Calculations on Pr3Sn (space group Pm-3m) with r²SCAN yield an energy of formation of -0.52 eV per atom.
With r²SCAN, we obtain for LaSbSe (space group Pnma, orthorhombic) an energy of formation of -1.75 eV per atom.
Calculations on Ir<sub>2</sub>Nd<sub>2</sub>O<sub>7</sub> (space group Fd-3m, cubic) (no spin) with r²SCAN yield an energy of formation of -2.19 eV per atom.
Calculations on CuBaP (space group P6<sub>3</sub>/mmc, hexagonal) with HSE06 yield an energy of formation of -0.88 eV per atom.